First-principles data

K8OF3 (space group R-3m) by r2SCAN+rVV10 → photon-energy span of the optically clear window above the lowest-lying plasmon mode 7.43 eV, width of the photon-energy interval showing hyperbolic behaviour 1.72 eV, chroma 29, L* value 58, a* value 20, b* color value (+ yellow, − blue) 21
Ga2SbP (space group I-42d), temperature: 300 by PET-MAD, anharmonic (SCPH), on a structure that the potential relaxed and DFT didn't → minimum static SCPH frequency in the supercell at 300 K with a machine-learning interatomic potential 42 cm^-1, static frequency of the softest cell-doubling mode at 300 K (SCPH, machine-learned potential) 59 cm^-1, static frequency of the lowest-lying zone-centre optic mode, provided it is polar, at 300 K by SCPH with a machine-learning interatomic potential 74 cm^-1, anharmonicity measure σ^A at 300 K (SCPH, MLIP) 0.18, vibrational free energy at 300 K from SCPH with a machine-learned potential -15.1 meV atom⁻¹, temperature above which the structure is dynamically stable by SCPH with a machine-learning interatomic potential 0.0 K
Cu2SiTe3 (space group Cc) by HSE06 → calculated smallest valence-to-conduction band separation at the same k-point 0.95 eV
PbTiO3 (space group R-3c) by r2SCAN+rVV10 (remark: without LO-TO splitting) → highest-frequency Γ mode without LO–TO splitting 810 cm^-1 [measured: PbTiO3 (tetragonal, P4mm): highest zone-centre phonon = 794 cm⁻¹ (single crystal, A1(LO3) mode, Raman)]
Pt2BeGa2Si (space group P-4m2) by r2SCAN → calculated band-gap energy 0.00 eV
Cd3O2S (space group Cmc2_1) by HSE06 → calculated band-gap energy 1.47 eV
BaTa2O6 (space group P4/mmm) by G0W0 with spin-orbit coupling → calculated band-gap energy 3.88 eV [measured: BaTa2O6 (orthorhombic): band gap = 4.1 eV]
RbTaCl6 (space group F-43m) by r2SCAN+rVV10 → ω_max(Γ) without LO-TO splitting 382 cm^-1, differential Raman cross-section per unit volume of the most intense peak between 120 and 400 cm⁻¹ 385.1 10⁻⁹ per cm and steradian, Raman efficiency summed over all non-longitudinal modes between 120 and 400 cm⁻¹ 747.8 10⁻⁹ per cm and steradian, integrated intensity of the strongest Raman peak between 120 and 400 cm⁻¹ relative to the whole spectrum 51 %